First-principles data

- rhombohedral germanium selenide, neutral point defect v_Ge, 32-site supercell: r2SCAN calculated widest gap in the density of states around EF 0.232 eV, calculated energy gap between occupied and unoccupied states 0.000 eV [expt.: undoped GeSe (orthorhombic, Pnma): band gap 1.16 eV]
- orthorhombic platinum silicide (Pnma, orthorhombic), (100) surface, 8.5 Å thin film: PBE work function φ 4.93 eV [expt.: PtSi (Pnma): work function 4.97 eV]
- PdCuSn2 (Pnnm, orthorhombic), (010) surface, 14.1 Å thin film: PBE work function φ 4.28 eV
- B12AsP (R3m, rhombohedral): AM05 calculated widest gap in the density of states around EF 2.535 eV, calculated energy gap between occupied and unoccupied states 2.535 eV